Simulation summary

We ran r2SCAN+rVV10 on RbSb (No. 19) and found that its net magnetic moment μ is 0.00 μ_B/atom.

When HfPbO4 (No. 88) is calculated with HSE06+D3, the net magnetic moment μ is 0.00 μ_B/atom.

We ran r2SCAN+U on spinel Mn2CaO4 (No. 141) and found that its net magnetic moment μ is 0.00 μ_B/atom.

We ran r2SCAN+U+rVV10 on lithium manganese oxide (No. 74) and found that its net magnetic moment μ is 0.43 μ_B/atom.

We ran PBEsol on Pd3KO6 (No. 63) (remark: the magnetic order is undecided) and found that its net magnetic moment μ is 0.00 μ_B/atom.

We ran PBEsol on Ir2PaLu (No. 12) and found that its net magnetic moment μ is 0.00 μ_B/atom.

We ran r2SCAN+rVV10 on LiRaSeF (P4/nmm) and found that its net magnetic moment μ is 0.00 μ_B/atom.

When PdRhMnLu (No. 216) is calculated with r²SCAN, the net magnetic moment μ is 1.15 μ_B/atom.

We ran r²SCAN on ordered HfNiGe0.5Si0.5 (No. 11) and found that its net magnetic moment μ is 0.00 μ_B/atom.

When MnNi2O4 (No. 74) is calculated with r²SCAN, the net magnetic moment μ is 0.43 μ_B/atom.

We ran r²SCAN on Tl2TeCl4 (No. 139) and found that its net magnetic moment μ is 0.00 μ_B/atom.

We ran HSE06 on Cs2Te5 (No. 63) and found that its net magnetic moment μ is 0.00 μ_B/atom.